Simulation summary

tetragonal TiVO$_4$ [I4$_1$md, No. 109] by WC (remark: doubtful: it includes the strain energy of another functional's geometry) -> ΔH$_f$ -2.94 eV atom⁻¹
hexagonal SnZnSeTe [P6$_3$mc, No. 186] by rVV10 -> ΔH$_f$ -0.34 eV atom⁻¹
(1 1 0)-oriented tetragonal MgWRh$_2$ surface [P4/mmm, No. 123], film 8.1 angstroms in thickness by r²SCAN+SOC -> workfunction 4.59 eV
Zr4N3 [I4/mmm] by LDA -> DOS within ~0.4 eV of E$_F$ 0.487 states/eV per atom
monoclinic TaMoS$_3$Te [P2/m, No. 10] by r²SCAN+rVV10 -> DOS within ~0.4 eV of E$_F$ 0.451 states/eV per atom
AlP$_3$, (10-11)-cut slab, ~10 Å thick by BEEF-vdW -> electron affinity (EA) 4.22 eV
(1 0 0)-oriented monoclinic BaIrCu surface [C2/m, No. 12], film 5.3 angstroms in thickness by r²SCAN -> DOS within ~0.2 eV of E$_F$ 0.404 states/eV per atom
IrRhNiAl3 [P3m1], neutral Ir vacancy, 36-atom cell, from the pure elements by PBEsol -> E$_f$ 1.51 eV
tetragonal La$_2$IrAu$_3$Al$_4$ [P-4m2, No. 115], neutral point defect $\mathrm{Ir_{La}}$, 30-atom supercell, referenced to the pure elements by PET-MAD-S 1.6 (machine-learned potential) -> E$_f$ 4.20 eV
(0 1 0)-oriented orthorhombic Sc$_2$IrCoGa$_4$ surface [Amm2, No. 38], film 6.1 angstroms in thickness by BLYP (remark: doubtful: it includes the strain energy of another functional's geometry) -> E$_{surf}$ 1.16 J/m2
SrSiAs2 [I-42d], (110) surface, 5.0 Å film by PBEsol -> electron affinity (EA) 3.32 eV
Bi2Te2Se [P21/m], (010) surface, 10.8 Å film by HSE12s (remark: doubtful: the cell's symmetry or starting geometry may have kept it from a lower structure) -> calculated min. direct gap 0.715 eV [experiment: bulk Bi2Te2Se (R-3m): band gap = 0.29 eV (maximum of Bi2Te3-Bi2Se3 solid solutions, near this composition)]
(1 0 1)-oriented tetragonal ZrRh$_5$Al$_4$ surface [P4/mmm, No. 123], film 8.7 angstroms in thickness by HISS (remark: doubtful: it includes the strain energy of another functional's geometry) -> E$_{surf}$ 2.67 J/m2
monoclinic Bi$_2$Sb$_2$S$_3$Te$_3$ [Pm, No. 6], two-dimensional (2D) nanosheet, 2-layer slab by rVV10 (remark: doubtful) -> directional harmonic mean hole mass ⟨1/m$_h$*⟩⁻¹ 0.568 m0
orthorhombic YTeBr [Pmmn, No. 59], two-dimensional (2D) nanosheet, 2-layer slab by rVV10 -> cleaving energy 0.27 J/m2
monoclinic Mg$_6$SeS$_5$ [Pm, No. 6] by AM05 -> directional harmonic mean hole mass ⟨1/m$_h$*⟩⁻¹ 0.838 m0
PbO [P63mc] by MACE-MPA-0 (machine-learned potential) (remark: doubtful: it includes the strain energy of another functional's geometry) -> ΔH$_f$ -1.19 eV atom⁻¹ [experiment: PbO (β (yellow)): formation enthalpy = -51.94 kcal/mol, or -1.126 eV/atom (298 K)]
BiSb3Si6S18 [P3] by PBEsol -> volume 25.4 A^3/atom
FeIr3 [Pm-3m] by PBEsol -> DOS within ~0.4 eV of E$_F$ 1.203 states/eV per atom, degree of spin polarisation around E$_F$ 3.12 %
HfMo2N3 [P6322], (10-10) surface, 4.3 Å film by r²SCAN+SOC -> workfunction 3.43 eV
tetragonal Ti$_6$CN$_2$ [P4$_2$/mnm, No. 136], point defect $\mathrm{O_{N}}$, 1 out of 8 by HSE06 -> substitutional energy -1.47 eV
Ti5TaSb2 [P-4m2] by r²SCAN -> a 5.202 Å, unit cell dimension c 5.250 Å, density 7.758 g/cm3, nearest-neighbor distance averaged over all atoms 2.670 Å, mean bond length at the Ta site for 14-fold coordination 3.022 Å
(0001)-oriented hexagonal Mn surface [P6$_3$/mmc, No. 194], film 5.9 angstroms in thickness by r²SCAN -> nearest-neighbor distance averaged over all atoms 2.396 Å, slab thickness d between the centres of the outermost atoms 3.861 Å, minimum interatomic distance 2.396 Å
tetragonal BaIr$_4$In$_6$ [I-42m, No. 121] by PET-MAD-S 1.6 (machine-learned potential) -> ΔH$_f$ -0.35 eV atom⁻¹